formula, system, theory, remark, "log10 θeq of the intact molecule at 250 °C, neglecting reactions"
OH-terminated amorphous HfO2 (6.7 OH nm⁻²), "bis(cyclopentadienyl)ruthenium adsorbed, at a gas pressure of 10 Pa, in a 1.19 nm² simulation cell", transition-state theory on rev-vdW-DF2//r²SCAN+rVV10, not checked against measurements; one patch of a glass that a learned potential made, -4.7